DFT results

formula & functional & host–guest binding energy for PH$_3$ [kJ mol⁻¹] & host–guest binding energy for CO$_2$ [kJ mol⁻¹] & pore-limiting diameter (PLD) [angstrom] \\
\hline
MOF-74(Cd) with 1 out of 6 Cd atoms replaced by Mg and H on the aromatic rings & r²SCAN-D4 & 72.2 & 46.5 & 11 \\